formula & space group & case & method & result \\
\hline
vanadium pentoxide & P-1 & Re at the vanadium position (Re_V) (5-fold site), 1 out of 8 & rVV10 & total magnetization of the cell 2 μB \\
CsHPtF6 & C2 & Sb substituting for Pt, 1 in 4 & GGA-PBEsol & substitution energy E_sub -3.42 eV \\